Computed values

A C atom occupying an Al lattice site in corundum (Al2O3) (spin-1/2 center with charge 0 and roughly C3 symmetry) was studied in DD-PBE0 on HSE06 geometries, where its net spin on all the Al atoms equals 0.04 electrons, its net spin on all the C atoms equals 0.72 electrons and its net spin on all the O atoms equals 0.24 electrons.